At the r2SCAN+rVV10 with HSE06 band edges level, a film of tetragonal LaCuOS(102) on tetragonal LaCuOSe(102) shows a valence band offset (LaCuOS relative to LaCuOSe) of -0.383 eV and a conduction band offset (LaCuOS relative to LaCuOSe) of -0.150 eV.

According to r2SCAN+rVV10 with HSE06 band edges, a film of cubic CaO(100) on tetragonal CaO2(001) has a valence band offset (CaO relative to CaO2) of 0.591 eV and a conduction band offset (CaO relative to CaO2) of 0.793 eV.

According to r2SCAN+rVV10 with HSE06 band edges, a film of cubic CdS(110) on cubic GaAs(110) has a valence band offset (CdS relative to GaAs) of -1.43 eV and a conduction band offset (CdS relative to GaAs) of -0.623 eV.

At the r2SCAN+rVV10 with HSE06 band edges level, Fm-3m LiH(100) on F-43m GaN(100) shows a valence band offset (LiH relative to GaN) of -1.41 eV and a conduction band offset (LiH relative to GaN) of -0.455 eV.

According to r2SCAN+rVV10 with HSE06 band edges, a film of cubic KBr(100) on tetragonal AgYTe2(001), fit 2 has a valence band offset (KBr relative to AgYTe2) of -2.76 eV and a conduction band offset (KBr relative to AgYTe2) of 1.32 eV.

At the r2SCAN+rVV10 with HSE06 band edges level, a film of half-Heusler ThNiSn(110) on orthorhombic Sb2S3(100) shows a valence band offset (ThNiSn relative to Sb2S3) of 1.24 eV and a conduction band offset (ThNiSn relative to Sb2S3) of -0.314 eV.

According to r2SCAN+rVV10 with HSE06 band edges, a film of tetragonal Ga2AsP(100) [zincblende (110)] on cubic Si(110) has a valence band offset (Ga2AsP relative to Si) of -0.0280 eV and a conduction band offset (Ga2AsP relative to Si) of 0.616 eV.

At the r2SCAN+rVV10 with HSE06 band edges level, a film of SiO2(100) [P41212] on orthorhombic ScAlO3(100) shows a valence band offset (SiO2 relative to ScAlO3) of -1.73 eV and a conduction band offset (SiO2 relative to ScAlO3) of -0.711 eV.

At the r2SCAN+rVV10 with HSE06 band edges level, Fm-3m LiI(100) on P42/mnm TiO2(100) shows a valence band offset (LiI relative to TiO2) of 2.86 eV and a conduction band offset (LiI relative to TiO2) of 4.45 eV.

At the r2SCAN+rVV10 with HSE06 band edges level, a film of cubic CdF2(110) on cubic GaN(110) shows a valence band offset (CdF2 relative to GaN) of -3.30 eV and a conduction band offset (CdF2 relative to GaN) of -1.08 eV.

At the r2SCAN+rVV10 with HSE06 band edges level, a film of zinc-blende ZnTe(110) on cubic PbSe(110), fit 3 shows a valence band offset (ZnTe relative to PbSe) of -0.267 eV and a conduction band offset (ZnTe relative to PbSe) of 1.46 eV.

According to r2SCAN+rVV10 with HSE06 band edges, a film of cubic NaF(100) on monoclinic MgV2O6(001), fit 2 has a valence band offset (NaF relative to MgV2O6) of -1.54 eV and a conduction band offset (NaF relative to MgV2O6) of 3.31 eV.

According to r2SCAN+rVV10 with HSE06 band edges, a film of cubic K2O(110) on cubic Cu3TaS4(110) has a valence band offset (K2O relative to Cu3TaS4) of 1.16 eV and a conduction band offset (K2O relative to Cu3TaS4) of 1.53 eV.

At the r2SCAN+rVV10 with HSE06 band edges level, a film of hexagonal ZnO(10-10) on zircon-type YVO4(110) shows a valence band offset (ZnO relative to YVO4) of 1.05 eV and a conduction band offset (ZnO relative to YVO4) of -0.882 eV.

According to r2SCAN+rVV10 with HSE06 band edges, a film of tetragonal ZrO2(100) on hexagonal GaN(11-20) has a valence band offset (ZrO2 relative to GaN) of -1.99 eV and a conduction band offset (ZrO2 relative to GaN) of 0.504 eV. As measured, the interface of GaN with ZrO2 has a valence band offset of 1 eV (GaN's edge is the higher, film, ZrO2 by atomic layer deposition, XPS) and a conduction band offset of 1.2 eV (ZrO2's edge is the higher, film, ZrO2 by atomic layer deposition, XPS).

At the r2SCAN+rVV10 with HSE06 band edges level, a film of hexagonal Si3N4(10-10) on cubic BAs(110) shows a valence band offset (Si3N4 relative to BAs) of -1.16 eV and a conduction band offset (Si3N4 relative to BAs) of 2.88 eV.

According to r2SCAN+rVV10 with HSE06 band edges, Fm-3m LiF(100) on I-42m Cu2CdSnS4(001) has a valence band offset (LiF relative to Cu2CdSnS4) of -4.31 eV and a conduction band offset (LiF relative to Cu2CdSnS4) of 6.47 eV.

According to r2SCAN+rVV10 with HSE06 band edges, P-3m1 MgI2(0001) on Pnma Bi2S3(100) has a valence band offset (MgI2 relative to Bi2S3) of -0.671 eV and a conduction band offset (MgI2 relative to Bi2S3) of 1.84 eV.

According to r2SCAN+rVV10 with HSE06 band edges, a film of monoclinic Y2Si2O7(110) on rhombohedral KHoS2(0001) (remark: 4f levels left out) has a valence band offset (Y2Si2O7 relative to KHoS2) of -4.42 eV and a conduction band offset (Y2Si2O7 relative to KHoS2) of -0.985 eV.

At the r2SCAN+rVV10 with HSE06 band edges level, a film of rock-salt NaH(100) on rhombohedral MnTiO3(01-12) shows a valence band offset (NaH relative to MnTiO3) of -1.04 eV and a conduction band offset (NaH relative to MnTiO3) of 0.503 eV.

At the r2SCAN+rVV10 with HSE06 band edges level, a film of cubic CaSe(100) on cubic Li2Se(111) shows a valence band offset (CaSe relative to Li2Se) of 0.116 eV and a conduction band offset (CaSe relative to Li2Se) of -0.715 eV.

At the r2SCAN+rVV10 with HSE06 band edges level, a film of rock-salt LiF(100) on orthorhombic SrBi2Ta2O9(100) shows a valence band offset (LiF relative to SrBi2Ta2O9) of -1.82 eV and a conduction band offset (LiF relative to SrBi2Ta2O9) of 6.29 eV.

According to r2SCAN+rVV10 with HSE06 band edges, a film of cubic Ar(110) on TiO2(101) [I41/amd] has a valence band offset (Ar relative to TiO2) of -2.69 eV and a conduction band offset (Ar relative to TiO2) of 4.13 eV.

According to r2SCAN+rVV10 with HSE06 band edges, Fm-3m LiBr(110) on I-42d CuAlSe2(110) has a valence band offset (LiBr relative to CuAlSe2) of -2.41 eV and a conduction band offset (LiBr relative to CuAlSe2) of 1.41 eV.